When P on Si's site next to P on Si's site in HfSiO4 (I41/amd) (charge 0, C1 symmetry) is calculated with HSE06 at r²SCAN's lattice (remark: the structure may be metastable in r2SCAN), the average distance to 4 neighbouring O atoms from the defect P whose closest O is nearer is 1.538 Å and the average distance to 3 neighbouring O atoms from the defect P whose closest O is further away is 1.580 Å.